## Pb2ZrTiO6 (PZT 50/50) in R3m, Cr_Pb center, 3a site, 9-fold coordinated by O, average neighbour distance 2.77 Å, with elemental reservoirs
hybrid DFT (HSE06) results
remark: a lower state may be missing; a hybrid suits this metal reservoir poorly; not checked against measurements
formation energy with Fermi level in mid gap: -1.00 eV
most stable charge with Fermi level in mid gap: 0.00 e
formation energy with Fermi level at valence band top (charge +3): -5.24 eV
formation energy with Fermi level at valence band top (charge +1): -2.87 eV
formation energy with Fermi level at valence band top (charge 0): -1.00 eV
formation energy with Fermi level at valence band top (charge -1): 2.06 eV

## Si(100)-2×1 slab with the dangling bond of every dimer atom saturated by one H, reaction Si-H* + Ti(NMe2)4 → Si-NMe2* + TiH(NMe2)3 (ligand's swap with surface hydrogen), lateral cell size 1.18 nm²
r²SCAN+rVV10 results
zero-point correction to the activation barrier (from the adsorbed state): 0.00 eV
zero-point correction to the transition-state energy (relative to the separated reactants): 0.01 eV
zero-point correction to the adsorption energy before reaction: 0.01 eV
zero-point correction to the reaction energy (from the separated reactants to the separated products): -0.01 eV

## PH3 adsorbed on a free monolayer of MoSe2, coverage 0.66 per nm², intact
r²SCAN+rVV10 results
net Bader charge on the adsorbate: 0.01 e
vacuum level shift on adsorption: -0.11 eV

## bare (100) surface of MgO, ordered monolayer of the amine C4H11N (R-NH2 → RNH2*, R = butyl), molecular coverage 3.25 nm⁻², 2 per periodic cell
r²SCAN+rVV10 on rev-vdW-DF2 geometries results
remark: not checked against measurements
reaction energy per molecule (from the uncoated surface and the gas, negative if favourable): -1.03 eV

## zinc-blende ZnS(110), with one H2S for each top Zn, a third of them split into SH and H, band of the S-H stretch of weakly hydrogen-bonded SH2 bonded to Zn (the lower in wavenumber of 2 such; one mode per cell) at the reacting site before the step S-H* + MoO2Cl2 → S-MoO2Cl* + HCl, 1.2 nm² cell
DFT (PBEsol) results
remark: not checked against measurements
infrared intensity (per cell, field normal to the surface): 9.9 km/mol

## α-alumina, Ge_Al-Y_Al associate, charge +1, atom: Ge with 6 O at 1.87 to 1.94 Å, part of the defect
HSE06 ΔSCF on r²SCAN geometries results
remark: such values missed their lab check
core-level Ge 2p binding-energy shift (relative to Ge on Al's site at charge +1): -0.18 eV

## wurtzite GaN in P63mc, F on N's site next to Ge on Ga's site, charge +1, Cs symmetry
PBEsol at r²SCAN's lattice results
mean distance from F to 3 Ga neighbours (for the defect's F): 2.041 Å

## reaction H2* + Cl* → HCl* + H* on Al-terminated Al3Ti(110) precovered with 11.4 Cl per nm², lateral cell area: 1.4 nm²
r²SCAN+rVV10//rev-vdW-DF2 results
remark: the same calculation in rev-vdW-DF2 missed its lab check on clean surfaces' barriers; the surface itself rearranges; the layer rearranges into a lower form than its reference; an adsorbed state may be short-lived; the layer has a lower arrangement that the search missed; the barrier may be far too high, as the path may not begin at the reactant's lowest pose; the layer rearranges into a higher form than its reference, and a lower one may exist; may include a further rebuilding of the surface; a lower path, on which other bonds change too, may exist; a lower path may have been missed
reverse activation barrier from the separately adsorbed products: 2.31 eV

## amorphous In-Zn oxide (In:Zn = 5:1), O atom (bonded to 3 In and 1 Zn at 2.04 to 2.45 Å), defect-free, quenched sample 4
DFT (r2SCAN) results
remark: such values missed their lab check; a learned potential made the glass
quadrupole coupling C_Q of ¹⁷O: 4.34 MHz
field-gradient asymmetry η: 0.16

## gaseous GeCl3(OPh), name: trichloro(phenoxy)germane
binary-encounter-Bethe (BEB) theory on G0W0 levels//ωB97X-D3(BJ) results
remark: not checked against measurements
total electron-impact ionization cross section at 10 eV: 0.208 Å²
total electron-impact ionization cross section at 12 eV: 0.871 Å²
total electron-impact ionization cross section at 15 eV: 3.74 Å²
total electron-impact ionization cross section at 20 eV: 9.96 Å²
total electron-impact ionization cross section at 30 eV: 18.9 Å²
total electron-impact ionization cross section at 50 eV: 26.2 Å²

## clean Cu(110) single-crystal surface, ordered monolayer of the phosphonic acid C18H39O3P (R-PO(OH)2 → RPO3H* + ½ H2, R = octadecyl), molecular coverage 3.72 nm⁻², 1 per periodic cell
optB88-vdW on rev-vdW-DF2 geometries results
remark: this kind of calculation missed its lab check; such changes were mostly too negative; noisy by about 0.05 eV; a thicker slab binds a little more weakly
change in work function on coating: -0.66 eV

## SiGe (F-43m) with Be on 6.25% of the Ge sites (1.5×10²¹ cm⁻³), ordered alloy, periodic array of neutral dopants, at the undoped r2SCAN lattice, no spin-orbit coupling
HSE06 on r²SCAN geometries results
remark: not checked against measurements
energy of the conduction valley at L relative to the band edge (undoped host): 0.426 eV
change on doping in the energy of the conduction valley at L relative to the band edge: 0.047 eV

## amorphous indium gallium zinc oxide with an atomic ratio of In:Ga:Zn = 5:1:6, O atom (bonded to 3 In; 3.65 Å from the defect) at interstitial H (charge +1; as a hydroxyl; nearest metals In at 2.6 Å, Zn at 2.7 Å, In at 2.8 Å, In at 2.8 Å and Ga at 2.9 Å)
DFT (r2SCAN) results
remark: not checked against measurements; a learned potential made the glass; without the cell's charged background, about 0.2 eV higher per unit of positive charge; with the core hole its sign may differ
initial-state O 1s binding-energy shift (relative to its element's mean in the defect-free film): -0.09 eV
initial-state O 1s binding-energy shift (relative to the same atom without the defect): 0.02 eV

## single F-for-O substitution in an amorphous oxide with cation composition In:Ga:Zn = 5:1:3, O site, first shell in the undefected cell: 2 Zn at 1.91, 1.98 Å + 2 In at 2.29, 2.50 Å
DD-PBE0 results
remark: a learned potential made the glass; not checked against measurements; one site in one model; includes a lasting rearrangement of the glass
Fermi level, counted upwards from the conduction band minimum, at which the ion takes two electrons and parts into a neutral O vacancy and a distant ion (charge +1): 1.05 eV

## α-quartz SiO2(10-10) at 7.6 vicinal silanol groups/nm², etch step (*O)2SiF2 + HF(g) → (*O)SiF3 + *OH (HF breaking the Si-O back bond, with a neighbouring group of the surface as the proton's relay; once the site has reacted with 1 HF), 1.31 nm² slab model
r²SCAN+rVV10 results
remark: charges from the smooth valence density
total Bader charge of the atoms that came from the gas (at the transition state): -0.11 e
total Bader charge of the atoms that came from the gas (with the products adsorbed): -0.13 e

## 4H-SiC (P63mc) doped with 7.6×10²⁰ cm⁻³ S (1.56% of the Si sublattice), periodic array of neutral dopants, hexagonal site beside 4 C, at the undoped r2SCAN lattice, site symmetry m, no SOC
HSE06 on r²SCAN geometries results
remark: not checked against measurements; another form is close in energy, and other methods may prefer it
shift on doping of the fourth-lowest level into which the conduction band edge splits: 0.318 eV
spectral weight of the fourth-lowest level into which the conduction band edge splits: 7 %